First-principles data

crystal	space group	case	theory	remark	result
monoclinic HfO2	P2_1/c	F atom occupying an O lattice site next to a Sn atom occupying a Hf lattice site, charge 0, spin 1/2, on the O site with 3 Hf at a mean 2.08 Å, about C1 symmetry, nucleus: O with 2 Hf at 2.01 to 2.10 Å and 1 Sn at 2.05 Å, 2.05 Å from the atom with the most spin	HSE	this charge is never the stable one	net p spin on the atom (in its PAW sphere) 0.056 electrons
monoclinic ZrO2	P2_1/c	Tc atom occupying a Zr lattice site, charge 0, spin 3/2, about C1 symmetry, nucleus: O with 1 Tc at 2.02 Å and 2 Zr at 2.12 to 2.18 Å, 2.02 Å from the atom with the most spin	r²SCAN on HSE06 geometries	in a test radical the isotropic part was over 25% off the all-electron value	isotropic ¹⁷O hyperfine coupling a -2.96 MHz; axial ¹⁷O hyperfine coupling b (A∥ = a + 2b) 2.65 MHz
gas-phase dissociation SbH2(OSiMe3) → SbH(OSiMe3) + H	-	-	B2GP-PLYP-D3(BJ)//ωB97X-D3(BJ)	not checked against measurements	bond dissociation energy at 0 K 2.62 eV
amorphous 1:1:2 indium-gallium-zinc oxide	-	Ga atom (bonded to 4 O at 1.82 to 1.86 Å) (the 2nd highest in coupling of 3 such), defect-free quenched configuration #7	HSE06 on r²SCAN geometries	such values missed their lab check; a learned potential made the glass	quadrupole coupling C_Q of ⁷¹Ga -10.3 MHz
4H-SiC	P63mc	Ti on Si's site next to interstitial N, 4H polytype, charge +2, spin 1/2, on the quasi-cubic site of Si, about Cs symmetry	PBEsol on HSE06 geometries	-	net spin on all the C atoms 0.39 electrons; net spin on all the N atoms 0.42 electrons; net spin on all the Si atoms 0.19 electrons; net spin on all the Ti atoms 0.01 electrons
β-Ga2O3	C2/m	Zr atom occupying a Ga lattice site next to a missing O atom, mean bond lengths 2.00 Å to the 6 O neighbours of the Ga site and 1.87 Å to the 3 Ga neighbours of the O site, net magnetization 1 μB at charge +2 and 0 μB at charge +1, metastable configuration of charge +2	DD-r²SCAN	one charge is never the lowest (negative U); the pair isn't bound at some charges; the host also self-traps holes; such values missed their lab check	vertical emission energy if radiative (hole capture at charge +1) 0.92 eV; vertical photoionization energy (hole release from charge +2) 3.88 eV
C	Fd-3m	diffusion of the S(C)-v(C) complex, path: the lowest for long-range travel, charge 0	HSE	the same calculation in r2SCAN missed its lab check	migration volume (positive if pressure raises the barrier) 4.7 Å³; slope of the migration barrier with tensile biaxial strain in the (001) plane (minimum over orientations) -399 meV/%; slope of the migration barrier with tensile biaxial strain in the (001) plane (maximum over orientations) 62 meV/%; slope of the migration barrier with tensile strain under uniaxial stress along [110] (minimum over orientations) -277 meV/%; slope of the migration barrier with tensile strain under uniaxial stress along [110] (maximum over orientations) 278 meV/%
Ru	P6_3/mmc	(0001) cleavage with Fe replacing Ru atoms at the fracture plane, 3.95 Fe atoms/nm² (1 per 4 primitive surface cells), charge-neutral supercell, cleaved between atomic layers 2.13 Å apart	r²SCAN	-	traction (at a rigid opening of 2.2 Å) 7.42 GPa
A-type La2O3	-	Fe atom occupying a La lattice site, net charge +3, spin quantum number 2, approx. C1 local symmetry	r²SCAN on HSE06 geometries	this charge is never the stable one; a lower, rearranged state exists	net spin on all the Fe atoms 2.33 electrons; net spin on all the La atoms 0.03 electrons; net spin on all the O atoms 1.64 electrons
molybdenum phosphide (MoP)	P-6m2	Be atom occupying a P lattice site, element-rich limits at μi = μi(pure element) or where a vacancy formation energy reaches zero, other compounds neglected	optB86b-vdW on r²SCAN geometries	not checked against measurements	solution energy (Mo-rich, Be from bulk Be) 0.17 eV; solution energy (P-rich, Be from bulk Be) 1.54 eV
surface reaction HCOOH_ads → CHOH_ads + O_ads on Mo(321) with 1.2 × 10¹⁴ cm⁻² of preadsorbed C6H6	-	lateral cell area: 1.67 nm²	harmonic transition-state theory on r²SCAN+rVV10//rev-vdW-DF2	the same calculation in rev-vdW-DF2 missed its lab check on clean surfaces' barriers; any barrier to entering the layer is left out	log10 of the reaction probability per collision from the gas (300 °C, if the layer doesn't block it) 0.0
α-cristobalite SiO2(101) with 4.9 single silanols per nm²	-	reaction O-BMe2* + O3 → O-BMe(OOOMe)* (oxidant's insertion; following O-H* + BMe3 → O-BMe2* + CH4; the grafted B is bonded to one O of the surface), 1.63 nm² cell	HSE06-D3(BJ)//r²SCAN+rVV10	not checked against measurements; a barrierless path may exist; a lower path may exist; one determinant describes ozone poorly; other bonds change too	activation barrier (from the adsorbed state) 0.27 eV; transition-state energy (relative to the separated reactants) 0.08 eV; reverse barrier 3.30 eV; overall barrier (largest rise from any state to a later one) 0.27 eV
chlorinated (0001) surface of α-Al2O3 carrying 5.1 terminal (singly bonded) Cl and 5.1 bridging OH per nm²	-	C atom (in C4H10AlO; bonded to 3 H and C; 1.4 Å above the adsorbate-free surface's top heavy atom) of the adsorbed product of the step O-H* + AlMe2(OiPr) → O-AlMe(OiPr)* + CH4, coverage = 0.73/nm2	PBEsol ΔSCF on r²SCAN+rVV10 geometries	its lab check passed, but had no case like this; the product may have lower forms	core-level C 1s binding energy (from the vacuum level of the adsorbate-free surface, calibrated to one measured line) 290.74 eV
initially clean Rh(111) after adsorption of 24.1 H atoms per nm²	-	A = 0.75 nm² per surface cell	r²SCAN+rVV10	a rebuilt layer, which a real surface needn't reach; r2SCAN+rVV10's magnetism here may be an artefact	number of broken back bonds in the cell 6
amorphous In-Ga oxide (In:Ga = 3:1)	-	O atom (bonded to 2 In and 1 Ga; 3.73 Å from the defect) at an O vacancy (charge 0; the missing O was bonded to 4 In; nearest metals In at 1.8 Å, In at 2.0 Å, In at 2.4 Å, In at 2.6 Å and In at 3.3 Å)	r²SCAN	not checked against measurements; a learned potential made the glass; it may ionize in a larger cell; with the core hole its sign may differ	initial-state O 1s binding-energy shift (relative to its element's mean in the defect-free film) -0.32 eV; initial-state O 1s binding-energy shift (relative to the same atom without the defect) -0.11 eV
polar orthorhombic Hf0.5Zr0.5O2 (space group Pca2_1) with 3.12% of the cations replaced by Sc and 3.12% by P	-	stress-free boundary conditions, one quasirandom Hf15Zr15ScPO64 simulation cell, whole-cell polarization switching that swaps polar and spacer layers	r²SCAN	not checked against measurements	energy of the reversed state relative to the start, with the dopants left in place -5.1 meV per formula unit; spontaneous polarization (half the charge switched along c) 45.7 μC/cm²
antipolar orthorhombic (Pbca) HfO2 with La on 12.5% of the cation sites and compensating vacancies on 3.12% of the O sites, with the dopants filling adjacent cation planes in turn, normal to the polar phase's a axis	-	variable-cell relaxation to zero stress, Hf28La4O62 supercell	DFT-LDA	not checked against measurements	shortest edge of the pseudocubic cell 5.015 Å; middle edge of the pseudocubic cell 5.078 Å; longest edge of the pseudocubic cell 5.245 Å
amorphous gallium zinc oxide with an atomic Ga:Zn ratio of 2:1	-	Zn atom (bonded to 4 O at 1.84 to 2.07 Å), defect-free quenched configuration #5	HSE06 on r²SCAN geometries	such values missed their lab check; a learned potential made the glass	quadrupole coupling C_Q of ⁶⁷Zn -32.1 MHz
zinc blende Si0.5Ge0.5	-	P atom occupying a Ge lattice site next to interstitial O, an ordered alloy, charge +1, Cs symmetry, local vibrational mode: the 2nd highest of 7	r²SCAN	-	harmonic wavenumber 513 cm-1; harmonic wavenumber (64-site cell, one k-point) 508 cm-1; harmonic wavenumber (¹⁸O in place of ¹⁶O at the defect's O) 503 cm-1; harmonic wavenumber (³⁰Si in place of ²⁸Si at a Si 1.60 Å from the defect's O) 506 cm-1
amorphous indium gallium oxide with an atomic In:Ga ratio of 1:5	-	O atom (bonded to 2 In and 1 Ga; to 1 In and 2 Ga without the defect; 3.42 Å from the defect) at an O vacancy (charge 0; the missing O was bonded to 3 Ga; nearest metals Ga at 1.5 Å, Ga at 1.5 Å, Ga at 3.4 Å, Ga at 3.7 Å and Ga at 3.7 Å)	HSE06 on r²SCAN geometries	such values missed their lab check; a learned potential made the glass; includes a lasting rearrangement of the glass; the sign means little, as η is near 1	quadrupole coupling C_Q of ¹⁷O -3.79 MHz
Si2N2O	Cmc2_1	Bi atom occupying a Si lattice site, charge 0, spin 1/2, about C1 symmetry, nucleus: Si with 1 O at 1.63 Å and 3 N at 1.72 to 1.73 Å, 1.63 Å from the atom with the most spin	DD-PBE0 on HSE06 geometries	the isotropic part lacks core polarization	isotropic ²⁹Si hyperfine coupling a 16.2 MHz; axial ²⁹Si hyperfine coupling b (A∥ = a + 2b) -0.95 MHz
addition reaction Nb((CH3)3CN)(N(CH3)2)3 + SiH2Cl2 → Nb(SiH2ClNC(CH3)3)(N(CH3)2)3Cl in the gas phase	-	-	transition-state theory with Eckart tunneling on PW6B95-D3(BJ)//ωB97X-D3(BJ)	not checked against measurements; a far lower saddle may exist; overstated, as the saddle lies below the reactants; may be far slower at low pressure	log10 of the rate constant in cm³ molecule⁻¹ s⁻¹ (100 °C, high-pressure limit) -14.4; log10 of the rate constant in cm³ molecule⁻¹ s⁻¹ (200 °C, high-pressure limit) -14.8; log10 of the rate constant in cm³ molecule⁻¹ s⁻¹ (300 °C, high-pressure limit) -15.0; log10 of the rate constant in cm³ molecule⁻¹ s⁻¹ (400 °C, high-pressure limit) -15.1
reaction in which H3PO4 cleaves the Ti–N bond of Ti(OH)3-NH2, a model fragment of an oxidised titanium nitride surface, in an aqueous medium	-	explicit solvation by 3 further H2O, 1 mol dm⁻³ etchant, mechanism in which the metal first coordinates the new ligand	ωB97M-V/SMD//B3LYP-D4	this method missed its lab check; includes the metal's uptake of water; the metal may hold too few waters	Gibbs energy of the reactant complex relative to the separated reactants (25 °C) -36.9 kJ/mol; Gibbs energy of the intermediate relative to the separated reactants (with the bond whole and a new group other than water on the metal, 25 °C) -61.1 kJ/mol; Gibbs energy of the second transition state relative to the separated reactants (Ti-N breaks and H transfer, 25 °C) -17.4 kJ/mol; Gibbs energy of the product complex relative to the separated reactants (25 °C) -67.7 kJ/mol
W	Im-3m	suspended (110)-oriented film, 4.94 nm in thickness,, 22 atomic layers thick, [1-1-1] transport at 300 K, states projected onto atom-centered spheres	r²SCAN	-	share of the ballistic conductance carried by surface states (over 75% of their weight within 5 Å of the surface) 13 %